Calculated properties

formula & space group & case & theory & result \\
\hline
YAg3PdO4 & R3 & - & r²SCAN+rVV10 & volume 15.4 Å³ per atom \\
LaHfO$_2$(AsO$_4$) & P-1 & - & r²SCAN+rVV10 & calculated least direct gap 3.52 eV \\
MnOs$_2$B$_2$ & P-3m1 & double counting: fixed, kelvin: 600 & r²SCAN+DMFT at 600 K with a fixed double counting & magnetic ions' share of the states at the poorer edge of the gap by DMFT, taken as 0 if there is no gap or a wide band sets it 0.00 % \\
HfMnZn$_2$ & Fm-3m & - & r2SCAN & largest atomic moment 3.73 μB; magnetisation 0.61 T; size of the spin polarisation at Fermi level 28 %; lead of parallel spins over the best other order 11 meV per magnetic atom \\
Pb3ZrO5 & Pmma & - & r²SCAN+rVV10 & volume 17.1 Å³ per atom \\
Ta4Si & Pbcm & - & r2SCAN & formation energy -0.30 eV per atom \\
MnScCr2Te6 & P-31m & - & r²SCANh & volume 26.9 Å³ per atom \\
MnRu3 & Pmmn & (001) surface & r2SCAN & surface energy 2.63 J/m² \\
GeIr$_2$O$_5$ & Pmc2$_1$ & - & r2SCAN & calculated band gap 0.00 eV \\
Cs2SnI4Cl2 & C2/m & - & r2SCAN & density 4.20 g/cm³; energy above competing phases 18 meV/atom; cohesive energy 2.66 eV/atom \\
Ti$_3$Te$_7$ & R-3m & - & r²SCAN+rVV10 & formation energy -0.66 eV per atom \\
Fe$_2$MoO$_6$ & C2/c & - & r²SCAN+U & largest atomic moment 3.85 μB; magnetisation 0.00 T; lead of parallel spins over the best other order -121.6 meV per magnetic atom \\